{"formula": "tetragonal CaPd2PAs", "sg": "I4mm, No. 107", "case": "(100) surface, 6.3-Å-thick slab", "xc": "WC", "density of states within about 0.2 eV of the Fermi level [states/eV per atom]": 0.374}
{"formula": "SrLaSi3", "sg": "Cmcm", "case": "(100) surface, 9.0 Å film", "xc": "optB88-vdW", "calculated band gap [eV]": 0.00}
{"formula": "Y2AuAg3", "sg": "P4mm", "case": "(110) surface, 10.4 Å film", "xc": "PBEsol", "surface energy [J/m²]": 1.08}
{"formula": "monoclinic W2Mo2S5Te3", "sg": "Pm, No. 6", "case": "I substituting for Te (I_Te) (site 1 of 3), substitution level 1/6", "xc": "r2SCAN+D3(BJ)", "lattice constant a [Å]": 5.697, "lattice constant b [Å]": 3.293, "lattice constant c [Å]": 13.09, "mean distance from the doped site to its 3 nearest neighbours [Å]": 2.782, "change in volume per atom [%]": -0.252}